compound  symmetry  case  method  remark  result
amorphous InGaZnO$_{4}$  -  In atom (bonded to 4 O; 2.97 Å from the defect) at an O vacancy holding two H (charge +2; as one H on metal and a hydroxyl; the missing O was bonded to 3 In and 1 Zn; nearest metals Zn at 1.7 Å, In at 2.2 Å, In at 2.3 Å, In at 2.5 Å and Zn at 3.0 Å)  r2SCAN meta-GGA  such values missed their lab check, which had only other elements; a learned potential made the glass  ¹¹⁵In NQCC (C_Q) 273 MHz; quadrupole asymmetry parameter η 0.81
Ge dangling bond (backed by three Ge) with added H near the interface of nitrided GeO2 on Ge(001)  -  0.9 Å into the Ge from interface 2  r2SCAN meta-GGA  one site in one model; a lower structure may be missing; not checked against measurements  binding energy E$_{b}$ referenced to an isolated H atom, positive for a bound state, with the defect charge unchanged at 0 2.91 eV; E$_{b}$ vs. free H atom (E$_{F}$ = E$_{V}$ of Ge, positive if bound) 2.77 eV; BE relative to gas-phase atomic H (E$_{F}$ = (E$_{C}$ + E$_{V}$)/2 of Ge, positive = favorable binding) 2.64 eV; H binding energy with respect to the isolated atom, Fermi energy at the conduction-band edge of Ge (positive if binding is favourable) 2.51 eV
F/AlN(10$\bar{1}$0) with 4.3 F atoms nm⁻² adsorbed on the originally clean surface  -  reaction HF(g) → F(surface) + 1/2 H2(g), 0.93 nm² cell  r2SCAN+rVV10  not checked against measurements; a rebuilt layer, which a real surface needn't reach  mean ΔE$_{rxn}$ from zero up to this coverage -1.46 eV
amorphous 3:1:1 indium-gallium-zinc oxide  -  Zn atom (with a share of the trapped electrons; neighbours O at 1.95, 1.99 and 2.11 Å; nearest metal Ga at 2.34 Å; 3.88 Å from the defect) at interstitial H (charge -1; as a hydroxyl; nearest metals Zn at 2.3 Å, Zn at 2.4 Å, Ga at 2.5 Å, Ga at 2.6 Å and In at 2.6 Å)  r2SCAN meta-GGA  not checked against measurements; a learned potential made the glass; it may ionize in a larger cell; metals trap two of the electrons, and in HSE06 such forms are almost never as stable as charge +1; without the cell's charged background, about 0.2 eV higher per unit of positive charge; with the core hole its sign may differ  initial-state Zn 1s core-level binding energy shift relative to the Zn average in the defect-free film 0.59 eV; defect-induced initial-state shift in the Zn 1s binding energy of the same atom 0.43 eV
amorphous 2:3:1 indium-gallium-zinc oxide  -  O atom (neighbours Ga at 1.84 Å (which has 4 O), In at 2.12 Å (4 O), In at 2.24 Å (6 O); 3.26 Å from the defect) at an O vacancy (charge +1; the missing O was bonded to 2 In and 1 Ga; nearest metals In at 1.7 Å, Ga at 1.8 Å, In at 2.5 Å, Ga at 2.9 Å and Zn at 3.0 Å)  LAK on r2SCAN geometries  not checked against measurements; a learned potential made the glass; this form is never the stable one in HSE06  isotropic hyperfine interaction constant of the ¹⁷O nucleus -48.4 MHz; ¹⁷O HFC tensor principal value of least magnitude -34.4 MHz; intermediate-magnitude ¹⁷O A-tensor principal component -34.8 MHz; ¹⁷O hyperfine coupling A$_{zz}$ (largest-magnitude principal value) -76.1 MHz
one Pt adatom at the triangular-microfaceted B step of the Cu(111) surface  -  -  transition-state theory on r2SCAN+rVV10  this method missed its lab check on barriers; the adatom is metastable, as it's lower once it enters or rearranges the surface; the prefactor is assumed, and may be tenfold off; only a scale, as the barrier is under 3 kT  exchange rate per path for step descent at 25 °C 6e+11 s⁻¹; exchange rate per path for step descent at 100 °C 7e+11 s⁻¹; exchange rate per path for step descent at 250 °C 8.3e+11 s⁻¹; exchange rate per path for step descent at 400 °C 9.1e+11 s⁻¹
a 5-atom Ag cluster on Ru(0001), with a quarter layer of O in hcp hollows (2×2)  -  unreacted with the surface  r2SCAN+rVV10  this method missed its lab check; a larger cell may hold a lower, longer shape; the slab's magnetism may be an artefact  energy of the heaped or upright form less the flat-lying form 0.42 eV
gas-phase reaction AlMe2Cl(NCMe) → AlMe2Cl + MeCN  -  NCMe: acetonitrile  a collision-limit estimate on r2SCAN-D4//PBE0-D3(BJ)  not checked against measurements  upper-limit estimate of log10(k$_{∞}$ / s⁻¹) at T = 200 °C 7.9; upper-limit estimate of log10(k$_{∞}$ / s⁻¹) at T = 300 °C 9.6; upper-limit estimate of log10(k$_{∞}$ / s⁻¹) at T = 400 °C 10.7
BaPb  Cmcm, #63  axes c < a < b  RPBE + Boltzmann transport with electron-phonon scattering  the same calculation in r2SCAN missed its lab check  phonon-limited electrical resistivity along a at 295 K 50.1 micro-ohm cm; ρ$_{ph}$ along the b axis at 295 K 166 micro-ohm cm; electrical resistivity due to phonon scattering at 295 K, current along c 32.3 micro-ohm cm; resistivity due to phonon scattering at T = 295 K (1/σ$_{avg}$, with σ averaged over directions) 52.7 micro-ohm cm; electron mean free path λ at 295 K, from the ρλ product and the phonon-limited resistivity 8.53 nm
gas-phase dissociative electron attachment e⁻ + BH(NHMe)2 → BH(NHMe)⁻ + NHMe  -  -  CCSD(T)//ωB97X-D3(BJ)  not checked against measurements  0 K thermochemical limit for the reaction 5.21 eV
amorphous In-Ga-Zn oxide (In:Ga:Zn = 5:1:3)  -  Ga atom (bonded to 4 O; 3.54 Å from the defect) at interstitial H (charge +1; as a hydroxyl; nearest metals Zn at 2.4 Å, In at 2.5 Å, In at 2.8 Å, In at 3.0 Å and In at 3.1 Å)  LAK on r2SCAN geometries  such values missed their lab check; a learned potential made the glass; the sign means little, as η is near 1  quadrupole interaction constant C_Q of the ⁷¹Ga nucleus 17.9 MHz
RuAl  Pm-3m  interstitial C, under 1 bar each of CH4 and H2, if no compound forms  r2SCAN meta-GGA  not checked against measurements  log10 of the carbon solubility (atoms per host atom) at 100 °C -23.4; log10 of the carbon solubility (atoms per host atom) at 400 °C -10.6; log10 of the carbon solubility (atoms per host atom) at 800 °C -4.4
tetragonal SrTiO$_{3}$  -  V$_{\mathrm{Ti}}$, charge -4  r2SCAN meta-GGA  such values missed their lab check, which had only other elements  initial-state Sr 3d core-level binding-energy shift relative to the perfect crystal, averaged over 8 atoms 3.2 Å from the defect center 0.05 eV; initial-state Ti 2p core-level binding-energy shift relative to the perfect crystal, averaged over 6 atoms 3.9 Å from the defect center -0.66 eV
gaseous ZrH2F  -  name: fluorodihydridozirconium  binary-encounter-Bethe (BEB) theory on Hartree-Fock orbitals with an ωB97M-V threshold  not checked against measurements; Hartree-Fock's electronic state may differ from DFT's  σ$_{max}$ (total electron-impact ionization) 6.48 Å²; electron ionization (EI) cross-section peak energy 73 eV
Ti  P6$_{3}$/mmc, #194  Ta_Ti at the (0001) I2 stacking fault  r2SCAN meta-GGA  not checked against measurements  E$_{seg}$ at the site nearest the fault plane, negative for binding -0.200 eV
polar orthorhombic (Pca21) ZrO$_{2}$ with Lu on 3.12% of the cation sites and Ta on 3.12% of the cation sites  -  stress-free, one quasi-random Zr30LuTaO64 cell, single domain, axis 1 the long one and 3 along the polarization as counted from fluorite  r2SCAN+rVV10  not checked against measurements  d33 -2.6 pm/V; d31 -2.8 pm/V; d32 -3.0 pm/V; d15 -2.9 pm/V; d24 8.4 pm/V; clamped-film piezoelectric coefficient d33,f along c -4.45 pm/V
the gas-phase silylation Rh(CH2CHCH2)3 + SiH2Cl2 → Rh(CH2CHCH2)2(SiHCl2) + CH3CHCH2  -  -  r2SCAN-D4//ωB97X-D3(BJ)  not checked against measurements  ΔH$_{rxn}$ at 298 K -68.5 kJ/mol
tungsten (110) surface with a quarter of its top-layer atoms replaced by zirconium  -  -  r2SCAN+rVV10  the added element's arrangement is assumed  mean d-band energy of surface-layer W relative to the Fermi energy 0.19 eV; mean d-band energy of surface-layer Zr relative to the Fermi energy 1.60 eV
π-Mg$_{3}$FeAl$_{9}$Si$_{5}$  -  r2SCAN structure  LAK  -  mean Fermi velocity v$_{F}$ 5.64 ×10⁵ m/s
amorphous Al$_{2}$O$_{3}$ with a surface OH density of 7.2 nm⁻²  -  surface O atom (bonded to H, and to Si of the adsorbate; donating an H bond to O; 1.1 Å below the adsorbate-free surface's top heavy atom) beside reacted SiHCl3 (split into Cl2H2OSi (with OH from the slab, with no bond to the surface) and Cl (on Al)), coverage 0.90 per nm²  r2SCAN on r2SCAN+rVV10 geometries  one small patch, and a learned potential made the glass; the surface is metastable, as it has a lower form; other products may be lower  atoms-in-molecules (AIM) charge on O in the ground state -1.49 e; final-state Bader charge of O, including the core-hole charge -0.89 e
amorphous SiO$_{2}$ surface with 4.1 OH groups per nm²  -  band of the C-H stretch of CH bonded to two C (5 modes per cell) at the reacting site after the step O-H* + SiPh(OMe)3 → O-SiPh(OMe)2* + MeOH, 1.5 nm² cell  DFT (PBEsol)  not checked against measurements; one small patch, and a learned potential made the glass; the product may have lower forms  surface-normal component of the infrared intensity per cell 0.6 km/mol
the reaction AlH* → Al* + H* on Al-terminated Al3Ta(110)  -  -  r2SCAN+rVV10//rev-vdW-DF2  this method puts whole depositions too far uphill  reaction energy at infinite separation of the adsorbed species -0.16 eV
P42/nmc Hf$_{0.25}$Zr$_{0.75}$O$_{2}$ containing 3.12% uncompensated V_O per O site  -  stress-free, one quasi-random Zr24Hf8O62 cell  r2SCAN+rVV10  not checked against measurements  shortest axis of the pseudocubic unit cell 5.068 angstrom; intermediate-length cell edge in the pseudocubic setting 5.068 angstrom; longest pseudocubic lattice constant 5.185 angstrom
OH-terminated amorphous HfO$_{2}$ (6.7 OH nm⁻²)  -  reaction Hf(NMe2)4 → HfC8H24N4(H)* (in which the surface's O-H bond parts, with what it took from the surface in brackets; Hf(NMe2)4 = tetrakis(dimethylamido)hafnium) at a full inhibitor layer of (diethylamino)trimethylsilane (bound by SiMe3(NEt2) + H* → SiC3H9* + C4H11N; 2.5 per nm²), less one molecule per cell,, 1.19 nm² cell, gas at 10 Pa  transition-state theory on rev-vdW-DF2//r2SCAN+rVV10  not checked against measurements; one patch of a glass that a learned potential made; with estimated vibrations  log10[k(250 °C)/s⁻¹] for the adsorbed precursor state reacting 6.2